Simulation summary

According to ωB97M-V/SMD//B3LYP-D4, the second transition state in the aqueous cleavage of the Si-C bond of Si(OH)3-CH3 (a cluster model of a low-k organosilicate) by HF2⁻ (1 further explicit water, etchant at 1 mol/L, associative path; at this point: Si-C breaks and H transfer) has a Si-C WBO (bond to leaving group) of 0.36, a partial charge on the central Si from IAO population analysis of 1.88 e and a charge of the departing C atom in the intrinsic atomic orbital basis of -0.95 e.
At the ωB97M-V/SMD//B3LYP-D4 level, the fourth transition state in the aqueous cleavage of the Si-C bond of SiF3-CH2SiH3 (a cluster model of SiC or SiCO) by NH2O⁻ (3 further explicit waters, etchant at 1 mol/L, associative path; at this point: H transfer) shows a Si-C WBO (bond to leaving group) of 0.66, a partial charge on the central Si from IAO population analysis of 1.80 e and a charge of the departing C atom in the intrinsic atomic orbital basis of -1.11 e.